| crystal | space group | case | functional | remark | result | lab value |
|---|---|---|---|---|---|---|
| Ni2PtFe(110) surface | No. 47 | 4.2 Å thin film | PBEsol | - | work function 5.2 eV | - |
| Mg3ZnS4 | R-3m | (11-20) surface, 5.5 Å film | PBEsol | - | electron affinity 4.2 eV | - |
| ordered ZnTe0.75Se0.25 | No. 215 | - | PBEsol | - | birefringence (extraordinary less ordinary index) 0.000 | - |
| ordered Hf0.5Zr0.5N | No. 123 | - | r2SCAN | - | volume 12 Å³/atom | - |
| ordered Ta0.5Nb0.5C(11-20) surface | No. 187 | 4.5 Å thin film | PBEsol | - | density of states within about 0.2 eV of the Fermi level 0.600 states/eV per atom | - |
| NiZnTe2 | No. 164 | - | PBEsol | - | lattice constant a 4.218 Å; lattice constant c 5.208 Å; density 7.847 g/cm³; mean distance to the nearest neighbour 2.656 Å; shortest distance between two atoms 2.604 Å | - |
| Al2InYSc2N6 | No. 1 | - | PBE | - | calculated widest gap near the Fermi level 2.427 eV; calculated gap between filled and empty levels 2.427 eV | - |
| rhenium nitride tetrachloride (ReNCl4) | No. 79 | point defect C_N, 1 in every 4 substituted | r²SCAN+rVV10 | - | calculated widest gap near the Fermi level 0.268 eV; calculated gap between filled and empty levels 0.000 eV | - |
| lithium thiogallate (LiGaS2) | No. 160 | point defect V_Li^0, pure-element reservoirs, 28-atom supercell | PBE+D3(BJ) | doubtful: it includes the strain energy of another functional's geometry | formation energy 3.5 eV | - |
| Cd10Se8TeS | No. 21 | - | PBE | - | volume 30 Å³/atom | - |
| LuAuSn | F-43m | - | PBEsol | - | density of states within about 0.2 eV of the Fermi level 0.071 states/eV per atom | - |
| zinc sulfate (ZnSO4) | No. 82 | (100) facet, 5.0 Å thin film | HSE06@PBE | - | calculated band gap 6.1 eV | - |
| MoO3-II | P21/m | - | HSEsol | - | calculated band gap 3.0 eV | MoO3 (orthorhombic layer structure, Pbnm, Pnma): band gap = 3.05 eV (298 K) |
| Nb3NaK2O9 | No. 156 | point defect Cu_i^0, 30-atom simulation cell | PBE | - | largest shift of a host atom 0.632 Å | - |
| WCu2P2Cl2 | - | point defect Nb_W in a sheet, 1 in every 4 substituted | r2SCAN | - | lattice constant a 7.527 Å; lattice constant b 8.006 Å; height between the outermost atoms 2.951 Å; mean distance from the doped site to its 4 nearest neighbours 2.341 Å; change in area per atom 0.430 % | - |
| Al4Ga3InN8 | No. 6 | point defect Ga_Al^0 (site 1 of 4), pure-element reservoirs, 32-atom supercell | PET-OMat-S (machine-learned potential) | - | formation energy 1.8 eV | - |
| Hf2ZrCN2 | Imm2 | (010) surface, 9.1 Å film | PBEsol | - | work function 2.6 eV | - |
| wurtzite AlP | P63mc | (10-10) surface, 10.0 Å film | r2SCAN | - | electron affinity 3.7 eV | - |
| ordered LiMg0.75Cd0.25 | No. 166 | - | PW91 | doubtful: it includes the strain energy of another functional's geometry | formation energy -0.1 eV/atom | - |
| SrCd | Pm-3m | - | PBE | - | lattice constant a 4.074 Å; density 4.911 g/cm³; mean distance to the nearest neighbour 3.528 Å; mean distance from Sr to its 8 nearest neighbours 3.528 Å | a = 4.011 Å (CsCl type) |
| B2 CoHf | - | - | PBEsol | not the ground state | lattice constant a 3.105 Å | a = 3.164 Å (CsCl type) |
| Cu2Au(11-20) surface | No. 164 | 5.4 Å thin film | PBE | - | density of states within about 0.2 eV of the Fermi level 0.390 states/eV per atom | - |
| scandium antimonide (ScSb) | - | slab cut parallel to the (001) plane, approximately 12 Å thick | PBE | - | work function 4.3 eV | - |
| Sn3GeTe4 | R3m | - | vdW-DF | doubtful: it includes the strain energy of another functional's geometry | energy of mixing from GeTe and SnTe in the R3m structure 0.723 meV/atom | - |
| MoTe2 | - | sheet | MS2 | - | electron affinity 3.8 eV | - |
| InAuAsCl | No. 31 | - | PBE | - | formation energy -0.2 eV/atom | - |
| Hf3SeS5 | - | nanosheet | MACE-MPA-0 (machine-learned potential) | - | formation energy -1.5 eV/atom | - |
| ordered Si0.375Ge0.625 | No. 215 | point defect V_Si^0, supercell of 32 atoms, under germanium-rich conditions | PBE | - | formation energy 2.6 eV | - |
| MgNi(110) surface | No. 221 | 8.5 Å thin film | PBE | - | density of states within about 0.2 eV of the Fermi level 0.497 states/eV per atom | - |
| CoMnSi | No. 62 | - | LDA | - | formation energy -0.4 eV/atom | - |
| alumina (Al2O3) | No. 60 | (100) facet, 14.2 Å thin film | PBE | - | mean distance to the nearest neighbour 1.854 Å; distance between the film's outermost nuclei 12.66 Å; shortest distance between two atoms 1.781 Å | - |
| divanadium nitride (V2N) | No. 141 | (110) facet, 4.2 Å thin film | PBEsol | - | work function 3.8 eV | - |